Simulation summary

PET-MAD-S 1.6+D3(BJ) (machine-learned potential) predicts that Ca2WMoO8 [C2] ([010] axis strained uniaxially by -2.4%) has a volume of 13.3 Å³ per atom.